Computed values

PBEsol predicts that a (11-20) slab of TlAlPAs in P3m1 (6.2 Å thick film) has an avg. NN distance rNN of 2.445 Å, a slab thickness between the outermost nuclei of 4.878 Å and a smallest interatomic separation of 2.337 Å.
LDA gives a (100) slab of RbGaF4 (roughly 7 angstroms thick, using the ordered phase's crystallographic axes) (remark: doubtful) an avg. NN distance rNN of 1.946 Å and a thickness t measured between outermost atomic centres of 6.377 Å.
PBEsol predicts that a (110) slab of ordered Cs0.25Rb0.75 in Fm-3m (4.0 Å thick film) has an avg. NN distance rNN of 4.866 Å, a slab thickness between the outermost nuclei of 0.000 Å and a smallest interatomic separation of 4.825 Å.
PBEsol gives a (11-20) slab of ordered InP0.5Sb0.5 in R3m (8.8 Å thick film) an avg. NN distance rNN of 2.605 Å, a slab thickness between the outermost nuclei of 7.695 Å and a smallest interatomic separation of 2.526 Å.
PBE predicts that a (100) slab of MoNi in P4/nmm (11.0 Å thick film) has an avg. NN distance rNN of 2.494 Å, a slab thickness between the outermost nuclei of 9.123 Å and a smallest interatomic separation of 2.447 Å.
PBE gives a (001) slab of rocksalt ScP in Fm-3m (13.3 Å thick film) an avg. NN distance rNN of 2.621 Å, a slab thickness between the outermost nuclei of 10.78 Å and a smallest interatomic separation of 2.569 Å.
PBE predicts that a (100) slab of Co2HfSi2 in I4/mmm (3.7 Å thick film) has an avg. NN distance rNN of 2.319 Å, a slab thickness between the outermost nuclei of 2.513 Å and a smallest interatomic separation of 2.222 Å.
rev-vdW-DF2 gives a two-dimensional structure of C in R-3m (5 monolayers) an avg. NN distance rNN of 1.423 Å, a thickness t measured between outermost atomic centres of 13.61 Å and a mean interlayer d-spacing of 3.403 Å.
PBEsol predicts that the (100) surface of ZrGeTe in P4/nmm (3.9 Å film) has an avg. NN distance rNN of 2.701 Å, a slab thickness between the outermost nuclei of 3.587 Å and a smallest interatomic separation of 2.453 Å.
PBE gives a (010) slab of Ge5SSeTe3 in Cm (6.2 Å thick film) an avg. NN distance rNN of 2.573 Å, a slab thickness between the outermost nuclei of 4.186 Å and a smallest interatomic separation of 2.230 Å.
PBEsol gives a (110) slab of Fe2CoAu in Pmmm (8.5 Å thick film) an avg. NN distance rNN of 2.457 Å, a slab thickness between the outermost nuclei of 6.779 Å and a smallest interatomic separation of 2.347 Å.
PBE gives a (010) slab of BiSb in P2_1/m (13.4 Å thick film) an avg. NN distance rNN of 2.945 Å, a slab thickness between the outermost nuclei of 11.45 Å and a smallest interatomic separation of 2.868 Å.
PBEsol predicts that a (100) slab of Fe3CoNi3 in Imm2 (4.9 Å thick film) has an avg. NN distance rNN of 2.381 Å, a slab thickness between the outermost nuclei of 3.660 Å and a smallest interatomic separation of 2.331 Å.
PBEsol predicts that the (110) surface of Pb3Se2Te in I4/mmm (9.3 Å film) has an avg. NN distance rNN of 3.014 Å, a slab thickness between the outermost nuclei of 6.436 Å and a smallest interatomic separation of 2.929 Å.
r2SCAN gives a (001) slab of alpha-PbF2 in Pnma (15.3 Å thick film) an avg. NN distance rNN of 2.397 Å, a slab thickness between the outermost nuclei of 13.55 Å and a smallest interatomic separation of 2.269 Å.
PBEsol predicts that the (110) surface of Ta2V in I4/mmm (9.0 Å film) has an avg. NN distance rNN of 2.604 Å, a slab thickness between the outermost nuclei of 6.549 Å and a smallest interatomic separation of 2.590 Å.
PBE gives a (100) slab of Li2Ag5 in C2/m (9.6 Å thick film) an avg. NN distance rNN of 2.766 Å, a slab thickness between the outermost nuclei of 8.817 Å and a smallest interatomic separation of 2.693 Å.
PBEsol gives a (111) slab of γ′-TiCo3 (4.1 Å thick film) (remark: doubtful) an avg. NN distance rNN of 2.395 Å, a slab thickness between the outermost nuclei of 2.125 Å and a smallest interatomic separation of 2.372 Å.
PBE gives a (11-20) slab of LuYO3 in P3m1 (5.4 Å thick film) an avg. NN distance rNN of 2.120 Å, a slab thickness between the outermost nuclei of 4.180 Å and a smallest interatomic separation of 2.024 Å.
PBEsol predicts that a (110) slab of RuCoNiAl in F-43m (8.1 Å thick film) has an avg. NN distance rNN of 2.448 Å, a slab thickness between the outermost nuclei of 6.739 Å and a smallest interatomic separation of 2.409 Å.
r2SCAN+D3(BJ) predicts that a two-dimensional structure of Bi2S3 in R-3m (3 monolayers) has an avg. NN distance rNN of 2.773 Å, a thickness t measured between outermost atomic centres of 25.30 Å and a mean interlayer d-spacing of 9.355 Å.
PBEsol gives a two-dimensional structure of ScInSb4Se8Br2 an avg. NN distance rNN of 2.664 Å, a thickness t measured between outermost atomic centres of 5.575 Å, a lattice parameter along the a axis of 3.932 Å, a unit cell dimension b of 17.50 Å, a mean interatomic distance between indium and its 6 nearest neighbouring atoms of 2.766 Å and a mean interatomic distance between scandium and its 6 nearest neighbouring atoms of 2.715 Å.
PBEsol gives a (101) slab of SrNi2Ge2 in I4/mmm (11.5 Å thick film) an avg. NN distance rNN of 2.445 Å, a slab thickness between the outermost nuclei of 10.46 Å and a smallest interatomic separation of 2.247 Å.
PBEsol gives the (11-20) surface of Al2PSb in R3m (8.2 Å film) an avg. NN distance rNN of 2.427 Å, a slab thickness between the outermost nuclei of 7.293 Å and a smallest interatomic separation of 2.337 Å.
PBEsol predicts that a (100) slab of In2Te5 in I4/m (8.0 Å thick film) has an avg. NN distance rNN of 2.764 Å, a slab thickness between the outermost nuclei of 7.209 Å and a smallest interatomic separation of 2.737 Å.
PBEsol predicts that a (100) slab of SrSnP in P4/nmm (4.3 Å thick film) has an avg. NN distance rNN of 2.588 Å, a slab thickness between the outermost nuclei of 2.068 Å and a smallest interatomic separation of 2.438 Å.
r2SCAN predicts that a (100) slab of orthorhombic RuB2 (7.1 Å thick film) has an avg. NN distance rNN of 1.883 Å, a slab thickness between the outermost nuclei of 5.577 Å and a smallest interatomic separation of 1.713 Å.
PBE predicts that a (001) slab of cubic ScN (18.0 Å thick film) has an avg. NN distance rNN of 2.226 Å, a slab thickness between the outermost nuclei of 15.71 Å and a smallest interatomic separation of 2.183 Å.
PBEsol predicts that the (110) surface of B2 HfCo in Pm-3m (8.8 Å film) has an avg. NN distance rNN of 2.562 Å, a slab thickness between the outermost nuclei of 6.613 Å and a smallest interatomic separation of 2.488 Å.
LDA predicts that a (110) slab of zincblende TaC (5.0 Å thick film) has an avg. NN distance rNN of 2.020 Å, a slab thickness between the outermost nuclei of 3.559 Å and a smallest interatomic separation of 2.001 Å.
PBE predicts that the (10-10) surface of 1T-NiTe2 in P-3m1 (6.6 Å film) has an avg. NN distance rNN of 2.542 Å, a slab thickness between the outermost nuclei of 5.292 Å and a smallest interatomic separation of 2.539 Å.
PBE gives a (11-20) slab of AgIn in P3m1 (4.9 Å thick film) an avg. NN distance rNN of 2.849 Å, a slab thickness between the outermost nuclei of 3.473 Å and a smallest interatomic separation of 2.742 Å.